Calculated properties

* (100)-oriented Cs<sub>2</sub>NiBr<sub>5</sub> surface in I4mm, no. 107, 7.5 Å film: HISS net magnetic moment μ 0.1 μB per atom
* (100)-oriented FrAgF<sub>5</sub> surface in C2/m, no. 12, 4.4 Å film: HISS (remark: doubtful: it includes the strain energy of another functional's geometry) specific surface energy 0.1 J/m2